Crystal  Space group  System  Method  Remark  Result
MnVSi₂  P2₁, no. 4  -  PET-OMat-S (machine-learned potential)  without LO-TO splitting  top optical phonon 465 cm-1
(001) rock salt HfN surface  Fm3̄m, no. 225  11.3 Å slab  PBE  -  mean distance to the nearest neighbour 2.234 Å; distance between the film's outermost nuclei 9.277 Å; shortest distance between two atoms 2.174 Å
chalcopyrite CdSiAs₂  I4̄2d, no. 122  Ag_Cd defect, 1 in every 8 substituted  r²SCAN  -  lattice constant a 5.937 Å; lattice constant c 10.82 Å; mean distance from the doped site to its 4 nearest neighbours 2.584 Å; change in volume per atom -0.560 %
NbS₂  -  2D slab  PBEsol  doubtful  density of states within about 0.4 eV of the Fermi level 0.674 states/eV per atom